Calculated properties

Compound, Space group, Functional, Result
SnHgCu2Se3S, Cm, hybrid DFT (HSE06), volume 24.1 Å³ per atom
Fe3MnTa2, P6_3/mmc, DFT (r2SCAN), energy of the cheapest swap of two unlike atoms 0.08 eV
Sc3As2S, Immm, DFT (r2SCAN), formation energy -1.80 eV per atom
Al3BeHf2, R-3m, DFT (r2SCAN), theoretical band gap 0.00 eV